amorphous As2Se3, one CO molecule, at one cell's bottleneck, centred 2.24 Å from the nearest atom of the undisturbed glass, closest contact C to As 2.77 Å / transition-state theory on r²SCAN+rVV10 (remark: not checked against measurements; a learned potential made the glass; one of the path's saddles is unconfirmed, so the barrier may be too low; a lower path may be missing; uncertain by an order of magnitude or more; a real film may be far more permeable) / log10 of the permeability in mol/(m s Pa) (that cell's, dilute gas, 25 °C): -30.5 / log10 of the permeability in mol/(m s Pa) (that cell's, dilute gas, 200 °C): -24.7 / log10 of the permeability in mol/(m s Pa) (that cell's, dilute gas, 400 °C): -21.7
borosilicate glass with four B to 15 Si (modelled as Si30B8O72), one NH3 molecule, at one cell's bottleneck, in a ring of 7 Si and 7 O atoms, centred 1.85 Å from the nearest atom of the undisturbed glass, closest contact H to O 2.01 Å / transition-state theory on r²SCAN+rVV10 (remark: not checked against measurements; the glass is a bond-switching model; a lower path may be missing; uncertain by an order of magnitude or more; a real film may be far more permeable) / log10 of the permeability in mol/(m s Pa) (that cell's, dilute gas, 200 °C): -22.6 / log10 of the permeability in mol/(m s Pa) (that cell's, dilute gas, 400 °C): -20.5 / log10 of the permeability in mol/(m s Pa) (that cell's, dilute gas, 900 °C): -18.2
non-crystalline La2Si2O7, one Ar atom / transition-state theory on rev-vdW-DF2 on r²SCAN+rVV10 geometries (remark: not checked against measurements; a learned potential made the glass; uncertain by an order of magnitude or more; a real film may be far more permeable; in some cells one of the path's saddles is unconfirmed, so the barrier may be too low, or what the saddle joins is unconfirmed, or the top is approximate, as no saddle converged) / log10 of the permeability in mol/(m s Pa) (dilute gas, 25 °C, median over 5 cells): -61.4 / log10 of the permeability in mol/(m s Pa) (dilute gas, 200 °C, median over 5 cells): -44.0 / log10 of the permeability in mol/(m s Pa) (dilute gas, 400 °C, median over 5 cells): -35.1 / log10 of the permeability in mol/(m s Pa) (dilute gas, 900 °C, median over 5 cells): -26.1